We ran PBEsol on B2 MgAg and found that its bulk modulus is 73 GPa. Experimentally, it has a bulk modulus of 65.5 GPa (beta', single crystal, 300 K, from single-crystal elastic constants). When Fe2Pt3Ni3 [#99] is calculated with EAM (force field), the bulk modulus is 187 GPa.